DFT-PBEsol predicts that cubic Sc5AgSe8 (space group F-43m, cubic) has a mh* (harmonic average over directions) of 0.609 m0.
DFT-PBEsol gives a neutral V vacancy in VNi2Al (space group P4/mmm) (32-atom cell) a DOS near EF (about ±0.4 eV) of 0.855 states/eV per atom.
hybrid DFT (HSE06) gives a substitutional chlorine impurity at the selenium site (ClSe) (site 2 of 2) in orthorhombic Na2PdSe2 (space group Cmc2_1, orthorhombic) (doped with 12.5% chlorine) (remark: doubtful: a missing or small moment may come from starting with too little spin, or none) a computed widest band gap in the vicinity of the Fermi level of 0.737 eV, a computed energy separation between the highest filled and lowest empty states of 0.000 eV, a total magnetization of the cell of 0.000 μ_B and a largest atomic spin magnetic moment of 0.000 μ_B.
HSE12 predicts that monoclinic AgPbAsS3 (0 0 1) (space group P2_1/c, monoclinic) (slab thickness = 3.6 Å) has an IP of 5.85 eV.
HISS gives monoclinic LaYO4 (0 1 0) (space group Cm, monoclinic) (slab thickness = 5.9 Å) an IP of 5.31 eV.
r2SCAN+SOC predicts that the (110) surface of LaAgCu (space group C2/m) (7.7 Å film) has a DOS near EF (about ±0.2 eV) of 0.727 states/eV per atom.
DFT-PBEsol predicts that a (100) thin film of Na3CrO4 (approximately 10 Å thick, indexed in the ordered unit cell, with Se on the outermost O sites) has an electron work function of 4.63 eV.
HSE06+BSE predicts that a sheet of MoTe2 (space group P-6m2) (1 layer) has a binding energy of the lowest Q = 0 exciton of 0.402 eV and a spectral position of the lowest-energy bright exciton of 1.079 eV.
DFT-PBEsol predicts that rhombohedral Cr2ZnC (11-20) (space group R-3m, rhombohedral) (slab thickness = 5.6 Å) has a DOS near EF (about ±0.2 eV) of 0.837 states/eV per atom, a spin polarisation in the vicinity of the Fermi level of 40.29 % and a largest atomic spin magnetic moment of 2.241 μ_B.
r2SCAN+SOC predicts that Co substituting for Ag in AgAlS2 (space group P3m1) (25% Co) has a total magnetization of the cell of 1.998 μ_B, a largest atomic spin magnetic moment of 1.888 μ_B and a maximum on-site orbital magnetic moment (absolute value) of 0.088 μ_B.
PBEsol+D3 gives orthorhombic Sr3GeO (0 0 1) (space group Pnma, orthorhombic) (slab thickness = 10.6 Å) an IP of 0.58 eV.
DFT-PBEsol predicts that tetragonal Zr2Sn (space group I4/mcm, tetragonal) has a DOS near EF (about ±0.4 eV) of 0.612 states/eV per atom.
r2SCANh predicts that monoclinic Ag4In2SbAsSe8 (space group Cm, monoclinic) has a computed Eg of 1.80 eV.
hybrid DFT (HSE06) predicts that a substitutional molybdenum impurity at the tantalum site (MoTa) in tetragonal TaNbW6 (space group P4/mmm, tetragonal) (1/4 substitution) has a DOS near EF (about ±0.4 eV) of 0.327 states/eV per atom.
HSEsol predicts that orthorhombic Sc3CoAl5 (space group Amm2, orthorhombic) has a DOS near EF (about ±0.4 eV) of 0.358 states/eV per atom.
PBEsol+DMFT gives cubic Y2FeGa6 (1 1 1) (space group Fm-3m, cubic) (slab thickness = 4.9 Å) a largest paramagnetic-state d-shell local moment at long times of 1.650 μ_B and an instantaneous d-shell moment (maximum over sites) of 2.202 μ_B.